Simulation summary

With r2SCAN+U, we obtain for RbCoF4 (P4/mmm) a first-stage gravimetric F2 release capacity of 8.6 %.
With r²SCAN, we obtain for Ag3F8 (P-1) a first-stage gravimetric F2 release capacity of 2.2 %.